First-principles data

titanium at the (001) twist boundary (Σ5) of fcc iridium, substitutional (Ir replaced), solute loading 1.35 atoms per nm² / PBEsol with spin–orbit coupling + Landauer transport (remark: the same calculation in r2SCAN missed its lab check on pure metals' clean boundaries; may not be converged) / segregation-induced change in GB specific resistance 0.071 fΩ m² / area-specific resistance 0.683 fΩ m² / electron reflection coefficient R (mean) 56.8 % / areal Landauer conductance 0.8312 ×10¹⁵ S/m²
Co substituting for Al at the Σ9 (221)[1-10] symmetric tilt grain boundary in CsCl-type RuAl, 1.25 solute atoms per nm² / r²SCAN + Landauer transport (remark: this method missed its lab check on pure metals' clean boundaries; what a magnetic solute adds depends strongly on the functional; the functionals differ on the solute's moment; may not be converged) / segregation-induced change in GB specific resistance 0.147 fΩ m² / area-specific resistance 0.997 fΩ m² / electron reflection coefficient R (mean) 57.9 % / areal Landauer conductance 0.5806 ×10¹⁵ S/m²
Zn at the Σ5 (310)[001] symmetric tilt grain boundary of Rh (fcc), substitutional (Rh replaced), solute loading 4.38 atoms per nm² / LAK + Landauer transport (remark: the same calculation in r2SCAN missed its lab check on pure metals' clean boundaries; may not be converged) / segregation-induced change in GB specific resistance 0.161 fΩ m² / area-specific resistance 0.663 fΩ m² / electron reflection coefficient R (mean) 61.2 % / areal Landauer conductance 0.9232 ×10¹⁵ S/m²
interstitial B at the (111) twin boundary in MnP-type NiSi, 2.63 solute atoms per nm² / r²SCAN + Landauer transport (remark: this method missed its lab check on pure metals' clean boundaries; may not be converged) / segregation-induced change in GB specific resistance 0.070 fΩ m² / area-specific resistance 1.62 fΩ m² / electron reflection coefficient R (mean) 49.8 % / areal Landauer conductance 0.3072 ×10¹⁵ S/m²